Simulation summary

TASK gives the (11-20) surface of BaSrNCl [R3m] (15.7 Å film) a valence band maximum below the vacuum level of 1.78 eV.
r²SCAN predicts that the point defect In_{Cd} in MgCdZn4S6 [R3m] (sublattice concentration 1/4) (remark: doubtful: the moment doesn't fit the electron count, so bands are partly filled on this k-mesh) has a net spin magnetization integrated over the cell of 0.778 μ_B and a maximum site-projected spin moment of 0.175 μ_B.